First-principles data

compound & symmetry & case & method & remark & result \\
\hline
Al$_2$Ga$_2$P$_3$As & Amm2, #38 & ε_[010] = +2.4%, uniaxial & GFN1-xTB (tight binding) & - & energy relative to the unstrained cell 3.484 meV/atom; uniaxial stress, positive in tension 2.123 GPa \\
In$_6$Se$_5$S & - & 2D sheet, +1.2% in-plane biaxial strain & PET-MAD-S 1.6 (machine-learned potential) & - & energy relative to the unstrained cell 2.151 meV/atom; mean in-plane stress, positive in tension 0.805 N/m \\
In$_3$PAsSb & Cm, #8 & under biaxial strain of +2.4% in the (100) plane, other dimensions fixed & SevenNet-l3i5 (machine-learned potential) & - & energy relative to the unstrained cell 11.18 meV/atom; mean in-plane stress, positive in tension 2.330 GPa \\
AlGa$_7$P$_6$Sb$_2$ & Pm, #6 & under biaxial strain of -3% in the (001) plane, other dimensions fixed & MACE-MPA-0 (machine-learned potential) & - & energy relative to the unstrained cell 21.36 meV/atom; mean in-plane stress, positive in tension -5.233 GPa \\
quartz (silica) & P3$_2$21, #154 & under biaxial strain of -4.5% in the (0001) plane, other dimensions fixed & MACE-MPA-0 (machine-learned potential) & - & energy relative to the unstrained cell 16.09 meV/atom; mean in-plane stress, positive in tension -4.686 GPa \\
Al$_3$Ir$_2$Mn$_3$ & P$\bar{6}$m2, #187 & ε_[0001] = -1%, uniaxial & SevenNet-0 (machine-learned potential) & - & energy relative to the unstrained cell 0.965 meV/atom; uniaxial stress, positive in tension -1.987 GPa \\
cadmium sulfide & P6$_3$mc, #186 & +0.5% (10$\bar{1}$0) biaxial strain & SevenNet-l3i5 (machine-learned potential) & - & energy relative to the unstrained cell 0.287 meV/atom; mean in-plane stress, positive in tension 0.352 GPa \\
Chevrel-phase PbMo$_6$S$_8$ & - & under biaxial strain of +2.4% in the (0001) plane, other dimensions fixed & GGA-PBEsol & - & energy relative to the unstrained cell 9.743 meV/atom; mean in-plane stress, positive in tension 3.309 GPa \\
nickel disilicide & I4/mcm, #140 & +0.8% (001) biaxial strain & MACE-MPA-0 (machine-learned potential) & - & energy relative to the unstrained cell 1.918 meV/atom; mean in-plane stress, positive in tension 3.022 GPa \\
CoIrRu & P3m1, #156 & -2.25% (0001) biaxial strain & SevenNet-l3i5 (machine-learned potential) & - & energy relative to the unstrained cell 34.42 meV/atom; mean in-plane stress, positive in tension -19.82 GPa \\
Hg$_2$SSe & P3m1, #156 & under biaxial strain of -3% in the (0001) plane, other dimensions fixed & SevenNet-0 (machine-learned potential) & - & energy relative to the unstrained cell 17.16 meV/atom; mean in-plane stress, positive in tension -3.347 GPa \\
NbTiSr$_2$O$_6$ & P4/mmm, #123 & ε_[001] = -0.8%, uniaxial & MACE-MPA-0 (machine-learned potential) & - & energy relative to the unstrained cell 0.724 meV/atom; uniaxial stress, positive in tension -2.268 GPa \\
GaV$_2$N MAX phase & - & ε_[0001] = -1%, uniaxial & CHGNet 0.3.0 (machine-learned potential) & - & energy relative to the unstrained cell 0.517 meV/atom; uniaxial stress, positive in tension -1.325 GPa \\
10H-ZnS & P63mc & +3% biaxial strain in the (10-10) plane, other dimensions held & Stillinger-Weber (force field) & - & energy relative to the unstrained cell 16.89 meV/atom; mean in-plane stress, positive in tension 4.445 GPa \\
Nb$_2$CAs MAX phase & P6$_3$/mmc, #194 & under biaxial strain of +2.4% in the (0001) plane, other dimensions fixed & PET-OMat-S (machine-learned potential) & - & energy relative to the unstrained cell 21.74 meV/atom; mean in-plane stress, positive in tension 9.440 GPa \\
Hg$_4$SeTe$_2$S & Aem2, #39 & under biaxial strain of -2.25% in the (001) plane, other dimensions fixed & GGA-PBEsol & - & energy relative to the unstrained cell 10.25 meV/atom; mean in-plane stress, positive in tension -2.471 GPa \\
Mg$_4$Se$_3$Te & Cm, #8 & -3% (001) biaxial strain & GGA-PBEsol & - & energy relative to the unstrained cell 9.507 meV/atom; mean in-plane stress, positive in tension -1.850 GPa \\
Ni$_2$CoFe & Cm, #8 & +3% (001) biaxial strain & MEAM (force field) & - & energy relative to the unstrained cell 16.57 meV/atom; mean in-plane stress, positive in tension 7.524 GPa \\
MoCrBiAgO$_8$ & I$\bar{4}$, #82 & -3% (110) biaxial strain & GGA-PBE & - & energy relative to the unstrained cell 8.152 meV/atom; mean in-plane stress, positive in tension -3.191 GPa \\
sodium magnesium fluoride & Pnma, #62 & ε_[100] = +4.5%, uniaxial & GGA-PBEsol & - & energy relative to the unstrained cell 7.167 meV/atom; uniaxial stress, positive in tension 4.894 GPa \\
GaAlNP & P3m1 & +2% biaxial strain in the (0001) plane & r²SCAN & - & energy relative to the unstrained cell 9.979 meV/atom; mean in-plane stress, positive in tension 5.114 GPa \\
cubic BaZrO3 & Pm-3m & +2.4% biaxial strain in the (110) plane, other dimensions held & PW91 & - & energy relative to the unstrained cell 18.00 meV/atom; mean in-plane stress, positive in tension 7.726 GPa \\
zinc metastannate & C2/m, #12 & ε = +4.5% along [001], all other strain components zero & rigid-ion Morse (force field) & - & energy relative to the unstrained cell 15.35 meV/atom; uniaxial stress, positive in tension 8.684 GPa \\
GeSiC$_2$ & P3m1, #156 & +1% (0001) biaxial strain & PET-OMat-S+D3(BJ) (machine-learned potential) & - & energy relative to the unstrained cell 3.557 meV/atom; mean in-plane stress, positive in tension 5.038 GPa \\
SnAl$_2$ZnO$_6$ & P$\bar{3}$m1, #164 & under biaxial strain of +2% in the (0001) plane, other dimensions fixed & SevenNet-l3i5+D3(BJ) (machine-learned potential) & - & energy relative to the unstrained cell 10.93 meV/atom; mean in-plane stress, positive in tension 7.476 GPa \\
NbSiC$_2$ & P3m1, #156 & ε = +1.5% along [1$\bar{1}$00], all other strain components zero & CHGNet 0.3.0 (machine-learned potential) & - & energy relative to the unstrained cell 2.143 meV/atom; uniaxial stress, positive in tension 4.062 GPa \\
ZrTiO4 & Cmmm & -2.4% biaxial strain in the (100) plane, other dimensions held & optB88-vdW & - & energy relative to the unstrained cell 24.96 meV/atom; mean in-plane stress, positive in tension -14.98 GPa \\
orthorhombic nickel germanide & - & under biaxial strain of +2% in the (001) plane, other dimensions fixed & MACE-MPA-0 (machine-learned potential) & - & energy relative to the unstrained cell 9.504 meV/atom; mean in-plane stress, positive in tension 5.253 GPa \\
8H-SiC & P63mc & -1% uniaxial strain along [1-100] & PET-OMAD-S (machine-learned potential) & - & energy relative to the unstrained cell 1.371 meV/atom; uniaxial stress, positive in tension -4.316 GPa \\
PdTiSi$_2$ & Pmc2$_1$, #26 & ε_[001] = -3.6%, uniaxial & SevenNet-l3i5 (machine-learned potential) & doubtful: it relaxed to a cell whose proportions differ from the given one's by over 8% & energy relative to the unstrained cell 4.086 meV/atom; uniaxial stress, positive in tension -2.237 GPa \\
Al2O3 & Pna21 & -2% biaxial strain in the (001) plane & PET-OMat-S+D3(BJ) (machine-learned potential) & - & energy relative to the unstrained cell 9.972 meV/atom; mean in-plane stress, positive in tension -9.028 GPa \\
Sn$_2$GeSiO$_8$ & I$\bar{4}$, #82 & -0.8% (110) biaxial strain & MACE-MPA-0+D3(BJ) (machine-learned potential) & - & energy relative to the unstrained cell 1.124 meV/atom; mean in-plane stress, positive in tension -2.242 GPa \\